According to rev-vdW-DF2, an ordered monolayer of the phosphonic acid C11H23O3P (R-PO(OH)2 → RPO3H* + ½ H2, R = undec-10-enyl) on pristine (111) facet of Ni (surface density 3.21 molecules per nm², 1 in each cell) (remark: this kind of calculation missed its lab check; such tilts were far too large) has a tilt angle of the tails relative to the surface normal of 58 °.
According to LAK on r2SCAN geometries, an In atom (bonded to 4 O; to 5 O without the defect; 2.17 Å from the defect) at an O vacancy (charge +2; the missing O was bonded to 1 In and 2 Zn; nearest metals Zn at 2.0 Å, Zn at 2.1 Å, In at 2.2 Å, Zn at 3.4 Å and Zn at 3.6 Å) in amorphous In-Zn mixed oxide with a molar In-to-Zn ratio of 1:1 (remark: such values missed their lab check, which had only other elements; a learned potential made the glass) has a nuclear quadrupole interaction constant C_Q(¹¹⁵In) of 287 MHz.
According to one-shot HSE06 on r2SCAN+rVV10 orbitals and geometries, a free-standing (111) slab of polar orthorhombic (Pca21) HfO2 with 5 cation layers (polar c axis, 4 O replaced with F (2 F per O) on each face of a 45 Å² surface cell) (remark: not checked against measurements) has an ionisation potential shift relative to the clean slab (measured from the bulk valence band maximum, averaged over the two faces) of 1.43 eV.
At the DFT (PBEsol) level, a Ce-for-Al substitution (Ce_{Al}) in w-aluminium nitride (zero net charge, N↑ − N↓ = 1) shows a distance between Ce and its 3 nearest N neighbours of 2.19 Å and a d(Ce–N) for the 4th nearest N atom of 2.27 Å.
At the LAK on r2SCAN geometries level, 1.3×10²¹ cm⁻³ V-doped SiC (polytype 4H, P63mc, C-site dopant fraction 2.78%) (dopants neutral and periodically repeated, site with 4 Si nearest neighbours (hexagonal), cell held at the undoped r2SCAN lattice, Wyckoff site symmetry m, SOC off) (remark: not checked against measurements; another form is close in energy, and other methods may prefer it) shows a calculated second-lowest minority-spin in-gap impurity band, mean energy above the VBM of 0.97 eV, a calculated lowest energy of the second-lowest minority-spin intragap impurity band above the VB edge of 0.80 eV, a calculated upper edge of the second-lowest minority-spin in-gap impurity band relative to the VBM of 1.22 eV, a fractional occupancy of the second-lowest impurity band in the band gap, minority spin of 100 %, a fraction on V of the second-lowest minority-spin impurity band in the band gap of 47 % and a fraction of the second-lowest minority-spin in-gap impurity band localized on the neighbors of V of 22 %.
At the HSE06 on r2SCAN geometries level, an In atom (bonded to 5 O at 2.06 to 2.30 Å) in amorphous phase of In-Ga-Zn-O with 1:1:2 cation stoichiometry (melt-quench model no. 7, without defects) (remark: such values missed their lab check, which had only other elements; a learned potential made the glass) shows a nuclear quadrupole interaction constant C_Q(¹¹⁵In) of 342 MHz.
According to RPBE, Re diffusion along the (11-22)[1-100] symmetric tilt grain boundary in hcp Ru (remark: the same calculation in r2SCAN missed its lab check) has a Q = E_f + E_m along [1-100] (E_f = 0 if no defect must form) of 4.20 eV, a Q = E_f + E_m along [11-2-3] (E_f = 0 if no defect must form) of 3.32 eV, a minimum activation energy over directions, referenced to bulk diffusion of -1.62 eV and a lowest grain-boundary diffusion activation energy relative to bulk, including the segregation energy of -1.67 eV.
According to PBEsol on rescaled r2SCAN geometries, an unsupported 3.1-nm-thick nanosheet with (110) faces, made of PtAl (P213) (atomic layers: 54, termination: Al on both faces, as-cut spacing to next Al/Pt layer: 0.65 Å) (remark: not checked against measurements) has a formation energy per atom relative to the parent bulk crystal at 0 K of 0.117 eV per atom and a surface excess energy based on nominal area at 0 K of 2.01 J m⁻².
According to LAK on r2SCAN geometries, a Ga atom (bonded to 5 O; 3.70 Å from the defect) at an O vacancy holding one H (charge +1; as H on metal; the missing O was bonded to 2 In and 1 Ga; nearest metals Ga at 1.8 Å, In at 2.2 Å, In at 2.3 Å, In at 3.6 Å and Ga at 3.7 Å) in amorphous phase of In-Ga-Zn-O with 3:2:1 cation stoichiometry (remark: such values missed their lab check; a learned potential made the glass) has a C_Q(⁷¹Ga) of 15.7 MHz.
At the PBEsol ΔSCF on r2SCAN+rVV10 geometries level, a C atom (in C2H6Al; bonded to 3 H and Al; one of 2 alike) of the adsorbed product of the step O-H* + AlMe3 → O-AlMe2* + CH4 on Ge(100)-(2×1), with one OH and one H on each dimer, and every OH on the same side of the row (coverage 0.78 per nm²) (remark: not checked against measurements; the product may have lower forms) shows a C 1s binding energy shift relative to C bonded to 3 H and Al in gas-phase trimethylaluminum of -1.70 eV.
According to DFT (r2SCAN), a Sn-for-Al substitution (Sn_{Al}) in InAlP2 (P-4m2) has a Bader charge of the Sn atom in charge state +1 of 1.09 e.
At the DFT (r2SCAN) level, an O atom (bonded to 2 In and 1 Zn; 2.96 Å from the defect) at an O vacancy holding one H (charge +1; as H on metal; the missing O was bonded to 4 In; nearest metals In at 1.9 Å, In at 2.4 Å, In at 2.4 Å, In at 2.8 Å and Zn at 3.5 Å) in amorphous In-Zn oxide (In:Zn = 2:1) (remark: not checked against measurements; a learned potential made the glass; without the cell's charged background, about 0.2 eV higher per unit of positive charge; with the core hole its sign may differ) shows an initial-state O 1s core-level shift (CLS) from the mean O binding energy in the defect-free film of 0.18 eV and an O 1s binding energy shift without final-state effects, relative to the same atom in the absence of the defect of 0.15 eV.